Compound; Space group; System; Method; Result
TlAg2Se2; I4/mmm, #139; -; r2SCAN; volume 24.5 Å3/atom
Rb2LiInF6; Fm-3m; -; r2SCAN; formation energy -3.03 eV atom⁻¹
RbCuZnS2; I-4m2, #119; phosphorus at the sulfur position; the study of a defect (r2SCAN+rVV10, against HSE06's band edges, with one trapped carrier's self-interaction removed); defect formation energy for a midgap Fermi level, minimized over the allowed atomic chemical potentials 1.47 eV
Ni6Sc2O9; P-31m, #162; -; r2SCAN+U; volume 10.0 Å3/atom
Ti4In2GaC2; P63/mmc, #194; -; r2SCAN; volume 15.2 Å3/atom
MgBeO2(103) surface; I-42d, #122; -; r2SCAN; E_surf 1.62 J m⁻²
Cd3(SH)S2Cl; Pm; -; r2SCAN+rVV10; volume 23.5 Å3/atom
TaNi2Te3; P21/m, #11; -; r2SCAN+rVV10; "exfoliation energy 22.8 meV Å⁻²; exfoliation energy E_exf (dispersion term omitted) 5.2 meV Å⁻²"